amorphous InGaZnO4 with 6.9 OH per nm², O atom (in C6H15O3Si; bonded to C and Si; accepting an H bond from O; one of 2 alike) of the adsorbed product of the step O-H* + Si(OEt)4 → O-Si(OEt)3* + EtOH, coverage 0.86 per nm² | HSE06 ΔSCF on r²SCAN+rVV10 geometries (remark: not checked against measurements; one small patch, and a learned potential made the glass; the surface is metastable, as it has a lower form; the product may have lower forms) | O 1s CLS (ref. O bonded to C and Si in Si(OEt)4 gas) -0.40 eV